Simulation summary

According to DFT (PBEsol), Zn4Cu2Ni2La3 [No. 71] has a magnetization M of 0.00 μB per atom.
At the r²SCAN+rVV10 level, Mg2PoTe [No. 166] shows a magnetization M of 0.00 μB per atom.
At the r2SCAN meta-GGA level, cristobalite-type PON [No. 24] shows a magnetization M of 0.00 μB per atom.
At the r2SCAN meta-GGA level, PrGaO3 [R-3c] (remark: 4f moments left out) shows a magnetization M of 0.00 μB per atom.